Within G0W0@r2SCAN (with r2SCAN's spin-orbit coupling added), Li4Cs2O3 [I4/mmm, #139] is found to have a theoretical direct QP gap (G₀W₀+SOC) of 4.15 eV and a theoretical energy of the minimum direct gap above Eg in G₀W₀ with SO coupling of 0.02 eV. Pa2GeSe [I4_1/amd, #141] was studied in r2SCAN+rVV10, where its E_form equals -0.98 eV atom⁻¹. A (10-10) slab of In2Te [P-3m1, #164] was studied in r2SCAN+rVV10, where its E_surf equals 0.40 J/m^2. Ni4MnPr [Cmmm, #65] was studied in r2SCAN (remark: 4f moments left out), where its maximum local magnetic moment equals 3.61 μ_B, its saturation magnetic polarisation Js equals 0.65 T, its magnitude of the spin polarization at the Fermi level equals 45 % and its lowest energy among non-FM spin configurations, referenced to FM equals 41 meV per magnetic atom. Within r2SCANh, GaLaTe2 [P2_1/m, #11] is found to have a magnetization M of 0.00 μ_B/atom. Within r2SCAN, Co3Rh2Pd4 [R-3m] is found to have a maximum local magnetic moment of 2.22 μ_B, a saturation magnetic polarisation Js of 0.88 T, a magnitude of the spin polarization at the Fermi level of 54 % and a lowest energy among non-FM spin configurations, referenced to FM of 5 meV per magnetic atom. Within r2SCAN, Mn2FeCoAl4 [C2/m] is found to have a mass density of 5.38 g cm⁻³, an atomisation energy per atom of 4.09 eV atom⁻¹ and a N(EF) of 0.321 per eV per atom. Within HSEsol, Al7Ga8Ag16PrSe32 [P1, #1] is found to have a mean atomic volume of 24.4 Å³ per atom.